First-principles data

compound, case, functional, atomic spin population (Voronoi partitioning) [electrons]
baddeleyite-type HfO2, "La_Hf–W_Hf center, charge 0, spin 1/2, about C1 symmetry, nucleus: Hf with 7 O at 2.04 to 2.39 Å, 3.47 Å from the atom with the most spin", r²SCAN on HSE06 geometries, 0.007